Computed values

[r²SCAN] Sc4CuGa3 in Pmm2: Sc 3d contribution to N(EF) in states per eV per Sc atom = 0.93, Cu 3d contribution to N(EF) in states per eV per Cu atom = 0.11, Ga 4s contribution to N(EF) in states per eV per Ga atom = 0.012, Ga 4p contribution to N(EF) in states per eV per Ga atom = 0.27
[r²SCAN] HfTi4In in Cmmm: Hf 5d contribution to N(EF) in states per eV per Hf atom = 1.17, Ti 3d contribution to N(EF) in states per eV per Ti atom = 0.95, In 5s contribution to N(EF) in states per eV per In atom = 0.006, In 5p contribution to N(EF) in states per eV per In atom = 0.13